Computed values

| Crystal | Symmetry | Case | Functional | Remark | Result |
|---|---|---|---|---|---|
| monoclinic CuAl intermetallic | No. 12 | F(i), β = 125° cell, defect forces one Cu out of its lattice position | RPBE + defect scattering theory | not checked against measurements; less reliable, as a host atom has left its site | Tr(Δρ0)/(3c) (c → 0) 13.1 μΩ cm per at.% |
| cubic cobalt disilicide (CoSi2) | No. 225 | single additional Ar atom, kick-out configuration on an Co site | r²SCAN + defect scattering theory | not checked against measurements; less reliable, as a host atom has left its site; probably only metastable against splitting into two defects | dρ_0/dc (c → 0) 25.5 μΩ cm per at.% |
| orthorhombic hafnium disilicide (HfSi2) | No. 63 | (V(Hf) + N(i)) complex | LAK + defect scattering theory | not checked against measurements | Tr(Δρ0)/(3c) (c → 0) 77.5 μΩ cm per at.% |
| trigonal Cu2Al3 intermetallic | No. 164 | C(i), displacing one Cu atom from its lattice site | r²SCAN + defect scattering theory | not checked against measurements; less reliable, as a host atom has left its site | Tr(Δρ0)/(3c) (c → 0) 39.4 μΩ cm per at.%; a-axis residual resistivity per atomic percent in the dilute limit 35.2 μΩ cm per at.%; c-axis residual resistivity per atomic percent in the dilute limit 47.8 μΩ cm per at.% |
| hexagonal Al3Y intermetallic | No. 194 | (V(Al) + N(i)) complex, in a hole beside the vacant site | r²SCAN + defect scattering theory | not checked against measurements | Tr(Δρ0)/(3c) (c → 0) 61.7 μΩ cm per at.%; a-axis residual resistivity per atomic percent in the dilute limit 80.0 μΩ cm per at.%; c-axis residual resistivity per atomic percent in the dilute limit 24.9 μΩ cm per at.% |
| cubic niobium metal (Nb) | No. 229 | (V(Nb) + N(i)) complex | r²SCAN + defect scattering theory | - | dρ_0/dc (c → 0) 8.47 μΩ cm per at.% |